At the HSE06 hybrid DFT level, half-Heusler ZrPdPb (F-43m) shows a volumetric mass density of 10.18 g/cm^3, a mean NN distance of 2.778 Å, a cell length a of 6.416 Å and an average distance from the Zr site to its 4 nearest neighbors of 2.778 Å.
At the r2SCAN+D3(BJ) level, Ti3S2Se4 (P3m1, No. 156) shows a volumetric mass density of 4.626 g/cm^3, a mean NN distance of 2.487 Å, a cell length a of 3.490 Å, a cell length c of 17.82 Å and an average distance from the Ti site to its 6 nearest neighbors of 2.503 Å.
At the HSE06 hybrid DFT level, Ba2ScBiPb2O9 (Cmmm, No. 65) shows a volumetric mass density of 8.135 g/cm^3, a mean NN distance of 2.210 Å, a cell length a of 5.905 Å, a cell parameter along the b axis of 17.81 Å, a cell length c of 4.220 Å and an average distance from the Pb site to its 6 nearest neighbors of 2.123 Å.
According to r2SCAN meta-GGA, AgAuGa2Se4 (Aem2, No. 39) has a volumetric mass density of 6.316 g/cm^3, a mean NN distance of 2.443 Å, a cell length a of 8.350 Å, a cell parameter along the b axis of 8.405 Å and a cell length c of 11.39 Å.